First-principles data

PBEsol+SOC gives HfMnAg in I4mm a near-Fermi-level density of states (DOS, window half-width ≈ 0.2 eV) of 0.846 states/eV per atom, a largest local spin magnetic moment μ_spin of 2.904 μB and a largest absolute orbital contribution to an atom's magnetic moment of 0.025 μB.

vdW-DF2 gives NbRu4Mo5 in P4/mmm a near-Fermi-level density of states (DOS, window half-width ≈ 0.2 eV) of 1.259 states/eV per atom.

r2SCAN gives MgY2Ni4Si3 in P-4m2 (+1% biaxial strain in the (110) plane) a near-Fermi-level density of states (DOS, window half-width ≈ 0.2 eV) of 0.623 states/eV per atom, a strain energy per atom of 1.833 meV atom⁻¹ and a mean in-plane normal stress in the tension-positive convention of 1.945 GPa.

optPBE-vdW predicts that TiB in I41/amd has a near-Fermi-level density of states (DOS, window half-width ≈ 0.2 eV) of 0.571 states/eV per atom.

PBEsol gives WAl8 in I4/mmm (+2% biaxial strain in (001), no Poisson relaxation) a near-Fermi-level density of states (DOS, window half-width ≈ 0.2 eV) of 0.495 states/eV per atom, a strain energy per atom of 8.674 meV atom⁻¹ and a mean in-plane normal stress in the tension-positive convention of 4.261 GPa.

MS1 gives Cu5SnSi in P4/mmm (-2% axial strain in the [110] direction) a near-Fermi-level density of states (DOS, window half-width ≈ 0.2 eV) of 0.278 states/eV per atom.

PBEsol gives V3Cr5 in P4/mmm ((110) biaxial strain, ε = -1%) a near-Fermi-level density of states (DOS, window half-width ≈ 0.2 eV) of 0.610 states/eV per atom, a strain energy per atom of 3.429 meV atom⁻¹ and a mean in-plane normal stress in the tension-positive convention of -4.071 GPa.

LDA gives Cr2AsTe6 in P-31m (in the Cr2SbTe6 lattice) a near-Fermi-level density of states (DOS, window half-width ≈ 0.2 eV) of 0.541 states/eV per atom, a spin polarization around the Fermi energy of -4.16 % and a largest local spin magnetic moment μ_spin of 2.304 μB.

r2SCAN gives HfTaSeTe3 in Pm ((001) biaxial strain, ε = -2%) a near-Fermi-level density of states (DOS, window half-width ≈ 0.2 eV) of 0.433 states/eV per atom.

TM gives Ta3TiC4 in Pm-3m a near-Fermi-level density of states (DOS, window half-width ≈ 0.2 eV) of 0.294 states/eV per atom.

PBEsol predicts that Y3Tl in Pm-3m has a near-Fermi-level density of states (DOS, window half-width ≈ 0.2 eV) of 1.419 states/eV per atom, a mean Fermi velocity ⟨vF⟩ of 2.423 10⁵ m/s, a shear modulus (VRH average) of 27.37 GPa, a Young's modulus E in the Hill approximation of 69.89 GPa, an elastic constant C11 of 82.48 GPa and an elastic constant C12 of 36.99 GPa.

r2SCAN gives CoNi5 in P-62m a near-Fermi-level density of states (DOS, window half-width ≈ 0.2 eV) of 1.342 states/eV per atom, a spin polarization around the Fermi energy of -78.50 % and a largest local spin magnetic moment μ_spin of 2.029 μB.

AM05 gives Ni5GaP in P4/mmm (on the lattice of Pd5GaP) a near-Fermi-level density of states (DOS, window half-width ≈ 0.2 eV) of 0.363 states/eV per atom.

MS2 predicts that hexagonal Ge2Sb2Te5 in P-3m1 (remark: doubtful: the k-mesh, or the interpolation on it, may be too coarse) has a near-Fermi-level density of states (DOS, window half-width ≈ 0.2 eV) of 0.105 states/eV per atom.

r2SCAN predicts that ZrNi2As2 in I4/mmm (in the ZrNi2P2 lattice) has a near-Fermi-level density of states (DOS, window half-width ≈ 0.2 eV) of 0.358 states/eV per atom.

AM05 predicts that Hf4Ru3Zn in P4/mmm has a near-Fermi-level density of states (DOS, window half-width ≈ 0.2 eV) of 0.274 states/eV per atom.

BEEF-vdW gives SrCd2InGe in I4mm a near-Fermi-level density of states (DOS, window half-width ≈ 0.2 eV) of 0.247 states/eV per atom.

r2SCAN gives Cu2ZnVS4 in I-42m a near-Fermi-level density of states (DOS, window half-width ≈ 0.2 eV) of 0.302 states/eV per atom, a spin polarization around the Fermi energy of 99.15 % and a largest local spin magnetic moment μ_spin of 1.318 μB.

rMS-RPBEl predicts that Rh5Fe in P4/mmm (at a pressure of 5 GPa) (remark: not the ground state) has a near-Fermi-level density of states (DOS, window half-width ≈ 0.2 eV) of 1.150 states/eV per atom, a spin polarization around the Fermi energy of 2.73 % and a largest local spin magnetic moment μ_spin of 2.712 μB.

PBEsol gives CrSi in P213 ((111) biaxial strain, ε = -1.5%) a near-Fermi-level density of states (DOS, window half-width ≈ 0.2 eV) of 1.027 states/eV per atom, a strain energy per atom of 7.775 meV atom⁻¹ and a mean in-plane normal stress in the tension-positive convention of -7.151 GPa.

WC predicts that InCuBi2O2S2 in P-4m2 has a near-Fermi-level density of states (DOS, window half-width ≈ 0.2 eV) of 0.303 states/eV per atom.

LDA predicts that CuNi5Mn2 in I4/mmm has a near-Fermi-level density of states (DOS, window half-width ≈ 0.2 eV) of 1.094 states/eV per atom, a spin polarization around the Fermi energy of 31.30 % and a largest local spin magnetic moment μ_spin of 3.049 μB.

PBEsol predicts that CoNi3GeSi3 in R3 (+3% biaxial strain in the (0001) plane, other dimensions held) has a near-Fermi-level density of states (DOS, window half-width ≈ 0.2 eV) of 0.425 states/eV per atom, a strain energy per atom of 26.08 meV atom⁻¹ and a mean in-plane normal stress in the tension-positive convention of 11.35 GPa.

WC predicts that CrMn3 in Pm-3m has a near-Fermi-level density of states (DOS, window half-width ≈ 0.2 eV) of 1.299 states/eV per atom and a mean Fermi velocity ⟨vF⟩ of 4.008 10⁵ m/s.

OFR2 predicts that Zn3Sb2 in P-3m1 has a near-Fermi-level density of states (DOS, window half-width ≈ 0.2 eV) of 0.307 states/eV per atom.

LDA predicts that NbRu2In in Fm-3m has a near-Fermi-level density of states (DOS, window half-width ≈ 0.2 eV) of 0.109 states/eV per atom.

r2SCAN gives BaCa2Cd in Cmcm a near-Fermi-level density of states (DOS, window half-width ≈ 0.2 eV) of 1.091 states/eV per atom, a shear modulus (VRH average) of 7.44 GPa, a Young's modulus E in the Hill approximation of 19.62 GPa, a Poisson's ratio (Voigt–Reuss–Hill average) of 0.318, a vL (polycrystal) of 2.905 km/s and a vt (polycrystal) of 1.500 km/s.

HSE06 gives FeMn5 in P4/mmm (in the FeNi5 lattice) (remark: doubtful: the cells may be in different spin or electronic states, so their differences needn't come from the stated change) a near-Fermi-level density of states (DOS, window half-width ≈ 0.2 eV) of 0.505 states/eV per atom, a spin polarization around the Fermi energy of -3.98 % and a largest local spin magnetic moment μ_spin of 3.411 μB.

BEEF-vdW predicts that Au7Pt in I4/mmm has a near-Fermi-level density of states (DOS, window half-width ≈ 0.2 eV) of 0.317 states/eV per atom.

HSE12s predicts that Cu4PdSn in C2 has a near-Fermi-level density of states (DOS, window half-width ≈ 0.2 eV) of 0.190 states/eV per atom.

LDA predicts that MgZnMo2As4 in P-3m1 has a near-Fermi-level density of states (DOS, window half-width ≈ 0.2 eV) of 0.358 states/eV per atom.

r2SCAN+SOC predicts that ScAg5As in P4/mmm (-1% biaxial strain in the (001) plane) has a near-Fermi-level density of states (DOS, window half-width ≈ 0.2 eV) of 0.517 states/eV per atom, a strain energy per atom of 0.901 meV atom⁻¹ and a mean in-plane normal stress in the tension-positive convention of -0.742 GPa.